We ran PW91+SOC on rutile WO2 in P42/mnm and found that its near-Fermi-level density of states (DOS, window half-width ≈ 0.2 eV) is 0.255 states/eV per atom.
We ran PBE on AlTi in R-3m and found that its near-Fermi-level density of states (DOS, window half-width ≈ 0.2 eV) is 1.118 states/eV per atom and its average v_F is 2.788 10⁵ m/s.
When Hf2GaAgO6 in P4/mmm (in the unit cell of AgGaTi2O6) is calculated with PBEsol, the near-Fermi-level density of states (DOS, window half-width ≈ 0.2 eV) is 0.330 states/eV per atom.
We ran PBEsol on alpha-ZrSi and found that its near-Fermi-level density of states (DOS, window half-width ≈ 0.2 eV) is 0.265 states/eV per atom.
We ran r²SCAN+rVV10 on hcp Sc and found that its near-Fermi-level density of states (DOS, window half-width ≈ 0.2 eV) is 1.910 states/eV per atom and its average v_F is 2.403 10⁵ m/s.
We ran PBEsol on Co6PtFe in P4/mmm and found that its near-Fermi-level density of states (DOS, window half-width ≈ 0.2 eV) is 1.184 states/eV per atom, its spin polarization near E_F is -60.08 % and its maximum spin magnetic moment on a single atom is 2.540 Bohr magnetons.
We ran PBE on delafossite AlAuO2 in R-3m (remark: doubtful) and found that its near-Fermi-level density of states (DOS, window half-width ≈ 0.2 eV) is 0.059 states/eV per atom.
We ran rSCAN on AgGaV2O6 in P4/mmm (on the lattice of AgInV2O6) and found that its near-Fermi-level density of states (DOS, window half-width ≈ 0.2 eV) is 0.312 states/eV per atom.